Simulation summary

compound	symmetry	case	theory	remark	impurity solution energy relative to its pure element [eV]
SrNi$_4$Sn$_2$	I4/mcm	isolated Ir solute atom	r²SCAN	it replaces Ni; with a chemical potential of 0.0 eV for the replaced atom	0.03
3C-SrIrO$_3$	-	isolated Si solute atom	r²SCAN	it replaces Ir; with a chemical potential of 0.0 eV for the replaced atom	-5.31